Computed values

Formula  System  Functional  Remark  Result
AlN(0001), with NH2 on three in four of the top Al atoms and NH3 on the rest  reaction N-H* + Mo(cht)(CO)3 → N-Mo(CO)3(cht·H)* (Mo(cht)(CO)3 = tricarbonyl(cycloheptatriene)molybdenum), 1.00 nm² cell, gas at 10 Pa  transition-state theory on rev-vdW-DF2//r²SCAN+rVV10  this method missed its lab check on sticking probabilities; the polar slab has an unscreened field; the product can fall back, so it assumes a further step that takes 1 s; with estimated vibrations  log10 of the net rate per site in s⁻¹ at 150 °C, ignoring competing reactions -29.9; log10 of the net rate per site in s⁻¹ at 250 °C, ignoring competing reactions -26.9; log10 of the net rate per site in s⁻¹ at 350 °C, ignoring competing reactions -24.9; log10 of the net rate per site in s⁻¹ at 450 °C, ignoring competing reactions -23.4
low-density amorphous structure of InGaZnO₄ at 5.53 grams per cubic centimetre  O atom (bonded to 1 In, 1 Ga and 2 Zn at 1.84 to 2.16 Å), defect-free, quenched sample 6  HSE06 on r²SCAN geometries  such values missed their lab check; a learned potential made the glass  electric quadrupole coupling constant C_Q of the O-17 nucleus -3.76 MHz